* Mg at the Σ9 (111)/(-1-15)[1-10] asymmetric tilt grain boundary in fcc Cu, one solute atom per 1.00 nm²: r²SCAN (remark: this method missed its lab check) lowest segregation energy, referenced to a substitutional site in bulk Cu (negative values favour segregation) -0.47 eV